compound	space group	case	functional	formation energy per atom [eV/atom]
AlGaNP	Pm	3 + 3 superlattice	PET-MAD-S 1.6 (machine-learned potential)	-0.56
LuTlPI	-	2D form	rev-vdW-DF2	-1.01